DFT results

At the GGA-PBEsol level, W₃Mo₂ (space group #12) (+4.5% shear strain between [001] and [010]) shows a density of states within about 0.2 eV of the Fermi energy of 0.519 states/eV per atom, a strain energy per atom of 13.14 meV atom⁻¹ and a τ_shear of 6.075 GPa.

According to GGA-PBE, K₂PbSiTe₄ (space group #12) has a density of states within about 0.2 eV of the Fermi energy of 0.518 states/eV per atom.

According to GFN1-xTB (tight binding), Ge₂C₃ (space group #160) (-2% biaxial strain in the (0001) plane) has a density of states within about 0.2 eV of the Fermi energy of 0.176 states/eV per atom, a strain energy per atom of 12.65 meV atom⁻¹ and an avg. in-plane stress (+ = tension) of -9.340 GPa.

According to GGA-PBEsol, Ni₃Al (space group #59) (on the lattice of Cu3Al) has a density of states within about 0.2 eV of the Fermi energy of 1.357 states/eV per atom.